DFT results

* Si(110) surface with each outermost Si atom capped by one H atom, surface Si atom (bonded to 3 Si, and to Si of the adsorbate; 0.2 Å above the adsorbate-free surface's top heavy atom) beside the adsorbed product of the step Si-H* + SiMe3(NMe2) → Si-SiMe3* + HNMe2, surface concentration Γ = 0.80 nm⁻²: PBEsol ΔSCF on r2SCAN+rVV10 geometries (remark: its lab check passed, but had no case like this; the product may have lower forms) EB(Si 2p3/2) (adsorbate-free surface E_vac = 0, calibrated to one experimental line) 104.05 eV, EB(Si 2p3/2) − EB(substrate Si 2p3/2) 0.02 eV
* monoclinic HfO2 [P21/c], Nb on Hf's site next to interstitial H, charge 0, C1 symmetry, local vibrational mode: the 2nd highest of 3: r2SCAN meta-GGA Δω_harm (H→D at the defect) -336.1 cm^-1, ν(H)/ν(D) (harmonic, H → D at the defect) 1.373
* formation of SiCl₂* and an adsorbed hydrogen atom from SiHCl₂* on silicon-terminated C49-type TiSi₂(021) (Miller indices for a < c < b): RPBE//rev-vdW-DF2 activation barrier relative to the adsorbed reactant 0.52 eV
* CoIn3 [P42/mnm], r2SCAN structure: r2SCAN+SOC mean Fermi velocity vF 4.21 ×10⁵ m/s
* α-quartz SiO2 [P3221], vanadium (V, which isn't a vacancy) on Si's site, charge -1, spin 1, about C2 symmetry, nucleus: Si with 4 O at 1.58 to 1.63 Å, 3.16 Å from the atom with the most spin, mean of 2 alike, the lower in isotropic coupling's size of 2 such: DD-PBE0 on HSE06 geometries ∫(ρ↑ − ρ↓) dV over the atom's Voronoi cell 0.004 electrons
* SiH(NMe2)3 adsorbed on amorphous Al2O3 with 7.2 F per nm², coverage 0.90 per nm², intact: r2SCAN+rVV10 (remark: not checked against measurements; one small patch, and a learned potential made the glass; the surface is metastable, as it has a lower form) binding energy to the surface (negative if bound) -1.90 eV
* face-centered cubic Al(100) with one adsorbed N atom in each surface cell, in-plane cell area 128 Å²: r2SCAN meta-GGA (remark: not checked against measurements) share of surface-reflected electrons that conserve k∥ 0.51, fraction of electrons undergoing interband reflection 0.06
* cobalt monosilicide [P2₁3], freestanding 2.41-nm-thick (100)-oriented thin film, 44 layers of atoms, each face ending in cobalt and silicon, cut 0.87 Å above the Co/Si layer beneath: PBEsol + non-self-consistent spin-orbit coupling on rescaled r2SCAN geometries (remark: functionals differ widely on its moments) g(EF), electronic density of states per atom at the Fermi level 0.378 states/(eV atom)
* gas-phase reaction Al(CH3)Cl2 → Al(CH3)Cl + Cl: rev-vdW-DF2//PBE0-D3(BJ) (remark: not checked against measurements) reaction enthalpy at 298 K 476.7 kJ mol⁻¹
* Hf₀.₅Zr₀.₅O₂ (polar orthorhombic Pca2₁) doped with Ca on 3.12% of the cation sublattice and charge-balanced by vacancies on 1.56% of O sites, epitaxially strained to the (001) plane of the polar phase at +2% biaxial strain, in its own lowest-energy orientation, single Zr₁₆Hf₁₅CaO₆₃ SQS: r2SCAN+rVV10 (remark: not checked against measurements) calculated electronic band gap (counting any defect levels) 3.99 eV
* amorphous InGaZnO_x (In/Ga/Zn molar ratio 5/1/6), In atom (bonded to 5 O; 2.96 Å from the defect) at an O vacancy (charge 0; the missing O was bonded to 3 In; nearest metals In at 1.3 Å, In at 2.2 Å, In at 3.0 Å, Zn at 3.3 Å and In at 3.3 Å): r2SCAN meta-GGA (remark: such values missed their lab check, which had only other elements; a learned potential made the glass; includes a lasting rearrangement of the glass) quadrupole coupling constant C_Q of ¹¹⁵In 215 MHz, η (EFG) 0.24
* the gas-phase ligand exchange WO2Cl2 + Si2H6 → WH(O)2Cl + SiH3SiH2Cl: PW6B95-D3(BJ)//ωB97X-D3(BJ) (remark: not checked against measurements) enthalpy of reaction at 298 K 44.8 kJ mol⁻¹